Calculated properties

At the PBE0-D3(BJ) level, the gas-phase reaction LaCl3(PMe3) → LaCl3 + PMe3 shows an interatomic distance from lanthanum to the phosphorus atom of the leaving ligand in the reactant of 2.980 Å, a Σ(Wiberg-Mayer bond orders) to the leaving ligand of 0.57, a k_rel (relaxed force constant) of the bond undergoing dissociation of 67 N/m, a q_Bader(leaving ligand) in the reactant of 0.16 e and a De (frozen fragment geometries) of 142 kJ/mol.